Computed values

Compound; Space group; Theory; Remark; Maximum zone-center phonon frequency (no LO-TO splitting) [cm^-1]
Ge3P4; P6_3/m; r2SCAN; without LO-TO splitting; 412